Calculations on Cs6K4Pd3Pt2C10 [C2/m] with r²SCAN yield a formation energy of -0.1 eV atom⁻¹.